Calculated properties

r²SCAN + T-matrix and Boltzmann transport run on 4H-SiC, gallium dopant on a carbon site (Ga_{C}), 4H structure, h site of the C sublattice, charge-neutral, 1 unpaired spin, 1×10²⁰ defects per cm³ (remark: this method missed its lab check; leaves out scattering by the defect's spin or reorientation; rough, as its electronic state depends on the k-points) finished: average phonon-defect scattering rate at 2 THz due to the mass difference only = 0.34 ns⁻¹, average phonon-defect scattering rate at 3 THz due to the mass difference only = 2.1 ns⁻¹, average phonon-defect scattering rate at 4 THz due to the mass difference only = 9.7 ns⁻¹, average phonon-defect scattering rate at 6 THz due to the mass difference only = 150 ns⁻¹, average phonon-defect scattering rate at 8 THz due to the mass difference only = 120 ns⁻¹, average phonon-defect scattering rate at 12 THz due to the mass difference only = 60 ns⁻¹
r²SCAN + T-matrix and Boltzmann transport run on ZnInGaO₄ (zinc indium gallium oxide) (R3m), lanthanum dopant on a gallium site (La_{Ga}), ordered approximant, 1×10²⁶ neutral defects/m³ (remark: this method missed its lab check; the real, disordered material conducts heat much less well) finished: average phonon-defect scattering rate at 1.5 THz due to the mass difference only = 0.67 ns⁻¹